First-principles data

[LAK on r2SCAN geometries] low-density non-crystalline InGaZnO₄ (mass density 5.24 g/cm³), O atom (neighbours Zn at 1.92 Å (which has 4 O), In at 2.16 Å (5 O), In at 2.38 Å (4 O), In at 2.41 Å (6 O); 2.63 Å from the defect) at an O vacancy holding one H (charge 0; as H on metal; the missing O was bonded to 2 In and 2 Zn; nearest metals In at 2.1 Å, Zn at 2.4 Å, In at 2.4 Å, Zn at 2.6 Å and Ga at 4.1 Å) (remark: not checked against measurements; a learned potential made the glass; this form is never the stable one in HSE06): isotropic ¹⁷O hyperfine constant a_iso = -53.2 MHz, principal ¹⁷O hyperfine coupling constant of smallest magnitude = -42.5 MHz, intermediate-magnitude ¹⁷O A-tensor principal component = -42.7 MHz, largest-magnitude ¹⁷O A-tensor principal component = -74.4 MHz
[r2SCAN-D4//ωB97X-D3(BJ)] gas-phase ion-pair formation e⁻ + AlHEt → AlEt⁺ + H⁻ + e⁻ (remark: not checked against measurements): 0 K thermochemical limit for the reaction = 8.82 eV
[HSE06 + one-dimensional multiphonon theory] monoclinic hafnia, nearest-neighbor Hᵢ–La_Hf pair, net spin 1 μB at charge -1 and 0 μB at charge -2, in a metastable form at charge -1 (remark: one charge is never the lowest (negative U); depends on where the coupling is taken; such values missed their lab check badly, and real capture can be far faster): σn (direct multiphonon, 300 K, q = -1) = 4e-19 cm², σn (direct multiphonon, 150 K, q = -1) = 1.6e-20 cm², σn (direct multiphonon, 450 K, q = -1) = 2.7e-18 cm², nonradiative electron capture coefficient at 300 K, direct multiphonon emission, for a center initially in charge state -1 = 3.7e-12 cm³/s, apparent activation energy for thermally activated electron capture, from σn(T) near 300 K, capture at charge -1 = 0.13 eV
[RPBE//rev-vdW-DF2] the reaction CHNH* → CH* + NH* on Rh(111) (remark: not checked against measurements): reaction energy relative to isolated adsorbed species, without coadsorbate interactions = -0.57 eV
[r2SCAN+rVV10] m-Hf₀.₅Zr₀.₅O₂ (1̄01) slab in vacuum (P21/c, 8 cation layers), Hf and Zr in alternate planes, with 1 × (3 O replaced by 2 N) on each face per 35 Å² cell (remark: not checked against measurements; the k-mesh can miss a band edge): EA (bulk band edge, mean of both faces) = 2.71 eV
[RPBE//rev-vdW-DF2] CH₃C(CH₃)O(a) → CH₃C(CH₂)O(a) + H(a) on the Cu(111) facet: apparent activation energy relative to the gas-phase reactant = 1.62 eV
[PBEsol ΔSCF on r2SCAN+rVV10 geometries] 0.5 ML O(3-fold hollow)/Mo(110)-(2×1), O atom (bonded to C, and to 2 Mo of the surface) of intact adsorbed CF3COOH, coverage 0.89 per nm² (remark: not checked against measurements; at best metastable, as a reacted form is lower): ΔBE(O 1s) vs. O bonded to C in CF₃COOH(g) (adsorbate-free surface work function Φ added) = -1.38 eV
[r2SCAN on r2SCAN+rVV10 geometries] amorphous Si₃₆O₇₅H₆ cell representing SiO₂ with one OH per six silicon atoms, reaction Si-OH + NH3 → Si-NH2 + H2O of one molecule with one Si-OH bond, at one 1.61 Å bond picked for a low transition state, with the attacked Si bonded to 4 O, and the leaving O to 1 H and 1 Si at an angle of 131° to the bond (remark: not checked against measurements; the glass is a bond-switching model): E(pre-reaction complex) − E(empty glass) − E(free molecule) = -0.12 eV